DFT results

formula; space group; theory; piezoelectric sensing figure of merit of a clamped film [GV/m]
Ag2MnSiS4; I-4; derived from Berry phases under strain for piezoelectricity (r2SCAN, with HSE06's ε∞); 6.2